Computed values

Formula & Space group & Case & Functional & Remark & Result & measured \\
\hline
hcp Sc & - & (10$\bar{1}$0) facet, 17.2 Å slab & PBEsol & doubtful: it includes the strain energy of another functional's geometry & surface energy per unit area 1.3 J/m² & - \\
CoNiSi$_{4}$ & P4/mmm, #123 & (101) facet, 9.2 Å slab & PBEsol & - & surface energy per unit area 1.5 J/m² & - \\
C$_{3}$NbTa$_{2}$ & P$\bar{3}$m1, #164 & (10$\bar{1}$0) facet, 5.4 Å slab & PBEsol & - & WF 4.3 eV & - \\
O$_{4}$SiSn & Cmmm, #65 & subjected to +1% equibiaxial strain parallel to (001), a {001} plane of the underlying tetragonal lattice & B3LYP & - & calculated largest spacing between adjacent energy levels near the Fermi level 4.197 eV; calculated E$_{LUMO}$ − E$_{HOMO}$ 4.197 eV & - \\
Al$_{2}$GaInSb$_{4}$ & Amm2, #38 & gallium-site tin (Sn$_{Ga}$), substitution level 1/4 & PBE+D3 & doubtful: it includes the strain energy of another functional's geometry & substitution energy E$_{sub}$ 0.7 eV & - \\
CHf$_{2}$N & P4/mmm, #123 & (110) facet, 6.8 Å slab & PBEsol & - & mean distance to the closest neighbouring atom 2.227 Å; geometric slab thickness excluding atomic radii 4.691 Å; minimum interatomic distance 2.159 Å & - \\
PdPt$_{3}$Si$_{2}$ & C222, #21 & neutral platinum vacancy (V$_{Pt}$) (site 3 of 3), calculated in a cell of 24 atoms & PBE & - & electronic density of states near the Fermi level (within about 0.4 eV) 0.346 states/eV per atom & - \\
AsIn$_{5}$P$_{4}$ & R3m, #160 & (11$\bar{2}$0) facet, 6.4 Å slab & PBE & - & surface energy per unit area 0.6 J/m² & - \\
GeSn & R$\bar{3}$m, #166 & (0001) facet, 7.2 Å thick hydrogen-passivated film & LDA & - & electron affinity 4.6 eV & - \\
alpha-MoSi2 & I4/mmm & (001) surface, 7.9 Å film & WC & - & WF 4.5 eV & MoSi2 (I4/mmm): work function = 4.73 eV \\
LaTaO4 & Cmc21 & neutral La vacancy, 24-atom cell & HSE06@PBE & - & calculated largest spacing between adjacent energy levels near the Fermi level 2.937 eV; calculated E$_{LUMO}$ − E$_{HOMO}$ 2.002 eV; total spin moment m$_{s}$ of the cell 1 μ_B; largest local magnetic moment (spin contribution) 0.281 μ_B & - \\
inverse Heusler CoMn$_{2}$Si & - & neutral manganese vacancy (V$_{Mn}$) (next to 4 Mn and 4 Si), calculated in a cell of 32 atoms & LAK & doubtful: the average over energy may be far from the value at the Fermi level itself, and can even change the other way & spin polarisation in the vicinity of the Fermi level -30.63 % & - \\
Se$_{2}$V & - & vanadium-site antimony (Sb$_{V}$) in a sheet, at an equibiaxial in-plane strain of +1.6%, 1 of every 12 replaced & MACE-MPA-0 (machine-learned potential) & not the ground state & substitution energy E$_{sub}$ 2.8 eV & - \\
TiTaNbC3 & P3m1 & Mo substituting for Ta, 1 in 4 & MACE-MPA-0 (machine-learned potential) & - & substitution energy E$_{sub}$ 1.3 eV & - \\
Hf$_{3}$O$_{8}$Ti & I$\bar{4}$2m, #121 & - & PBE & - & a-axis lattice constant 5.050 Å; c-axis length 10.52 Å & - \\
AgSO3F & C2/m & sheet, 1 layer & LDA & - & calculated smallest valence-to-conduction band gap at the same k-point 2.134 eV & - \\
As$_{3}$In$_{5}$P$_{2}$ & R3m, #160 & (11$\bar{2}$0) facet, 8.5 Å slab & MACE-MPA-0+D3(BJ) (machine-learned potential) & - & surface energy per unit area 0.7 J/m² & - \\
Zr3GeO8 & I-42m & V substituting for Zr (4-fold site), 16.7% V & PBEsol & - & total spin moment m$_{s}$ of the cell 1 μ_B; largest local magnetic moment (spin contribution) 0.915 μ_B & - \\
Mg$_{2}$O$_{3}$Zn & Immm, #71 & (001) facet, 13.6 Å slab & HSE06 & - & electron affinity 2.6 eV & - \\
HfN$_{5}$Ti$_{4}$ & Immm, #71 & (001) facet, 15.1 Å slab & r2SCAN+rVV10 & - & electronic density of states near the Fermi level (within about 0.2 eV) 0.441 states/eV per atom & - \\
GeSe$_{6}$Sn$_{2}$ & P$\bar{3}$1m, #162 & isolated sheet, 2-layer & PBE & - & electron affinity 5.4 eV & - \\
CCaO & - & (100) slab, ca. 9 Å thick, outermost carbon exchanged for silicon & PBE & - & WF 4.1 eV & - \\
AlBInN$_{3}$ & Cm, #8 & - & PBEsol & - & calculated largest spacing between adjacent energy levels near the Fermi level 0.751 eV; calculated E$_{LUMO}$ − E$_{HOMO}$ 0.751 eV & - \\
CdHfO3 & R3c & (11-20) surface, 8.3 Å film & PBE & - & electron affinity 4.0 eV & - \\
Ca$_{3}$Sr$_{5}$ & I4/mmm, #139 & calcium-site lanthanum (La$_{Ca}$) (next to 2 Ca and 10 Sr), substitution level 1/12 & PBE & - & a-axis lattice constant 8.303 Å; average nearest-neighbor distance at the 12-coordinate dopant site 4.098 Å; per-atom volume change ΔV/V$_{0}$ -0.409 % & - \\
O$_{2}$Ti & I4/mmm, #139 & titanium-site indium (In$_{Ti}$), In doping level: 8.33% & LDA & - & a-axis lattice constant 8.643 Å; c-axis length 3.774 Å; average nearest-neighbor distance at the 4-coordinate dopant site 2.019 Å; per-atom volume change ΔV/V$_{0}$ 2.354 % & - \\
HfN$_{2}$Zr & Pm, #6 & nitrogen-site boron (B$_{N}$) (site 1 of 6), substitution level 1/12 & r²SCAN & doubtful & substitution energy E$_{sub}$ 2.0 eV & - \\
Al2TaNbN4O2 & P1 & neutral N vacancy (site 4 of 4), 30-atom cell, from the pure elements & PBE & - & defect formation energy 4.0 eV & - \\
Ba$_{2}$O$_{9}$SrTi$_{3}$ & P3m1, #156 & - & PBEsol & - & mean atomic volume 13 A^3/atom & - \\
Mg$_{3}$O$_{4}$Zn & Pmm2, #25 & - & LAK & - & calculated largest spacing between adjacent energy levels near the Fermi level 2.641 eV; calculated E$_{LUMO}$ − E$_{HOMO}$ 2.641 eV & - \\
AsNb$_{2}$P & Cm, #8 & - & PET-MAD-S 1.6 (machine-learned potential) & - & bulk modulus 163 GPa & - \\
CdO$_{4}$Zn$_{3}$ & P3m1, #156 & - & PBE & - & calculated E$_{LUMO}$ − E$_{HOMO}$ 0.200 eV & - \\